Within DFT (HSE06), spinel Fe2MnO4 (start: HSE06) is found to have a HSE06 generalized Kohn–Sham gap underlying the G₀W₀ calculation of 1.63 eV.